Within r2SCAN+SOC, AgPdPtMg (Pmmm, #47) is found to have a DOS near E_F (about ±0.4 eV) of 0.382 states/eV per atom. The (110) face of barium bismuth oxyborate (C2/m, #12) (9.5 Å film) was studied in TM, where its E_vac − E_CBM equals 2.63 eV. Sb_As in gamma-Rh2SrAs2 (1 in 10) was studied in WC (remark: doubtful: it includes the strain energy of another functional's geometry), where its substitution energy equals 0.58 eV. Within optB86b-vdW, neutral Zn_Ge in Al3ZnCa3Ge2 (P-62m, #189) (27-atom cell) is found to have a DOS near E_F (about ±0.4 eV) of 0.340 states/eV per atom. Within HISS, AuAgLa2Si2 (C2/m, #12) is found to have a DOS near E_F (about ±0.4 eV) of 0.346 states/eV per atom. Co_Ni in Ni2PtRuSi8 (P-1, #2) (1 in 6) was studied in DFT-PBEsol, where its substitution energy equals -0.51 eV. As_Se in antifluorite sodium selenide (Fm-3m, #225) (1 in 8) was studied in SCAN, where its total spin magnetic moment of the cell equals 1 Bohr magnetons and its largest single-site spin moment (m_max) equals 0.272 Bohr magnetons. Neutral V_Ru in Ir3Ru (P4/mmm, #123) (32-atom cell) was studied in DFT-HSE06, where its DOS near E_F (about ±0.4 eV) equals 0.741 states/eV per atom. Within DFT-HSE06, Pb2AlNaO6 (R3, #146) is found to have a ΔH_f of -1.52 eV/atom. Within DFT-r2SCAN, Co_Pd in CuPdPtFe (I-4m2, #119) (1 in 8) is found to have a lattice parameter a of 3.944 Å, a c-axis length of 6.927 Å, a doped-site bond distance d_avg, averaged over the 12 nearest neighbours of 2.637 Å and a volume change per atom of -0.863 %. CoNb2Si2 (C2/m, #12) was studied in MACE-MPA-0 (machine-learned potential), where its minimum optical phonon frequency ω_min at the Γ point (imaginary modes negative) equals 120.6 cm^-1. The (010) face of Pd3Sb2 (Ibam, #72) (21.7 Å film) was studied in rMS-RPBEl, where its DOS near E_F (about ±0.2 eV) equals 0.386 states/eV per atom.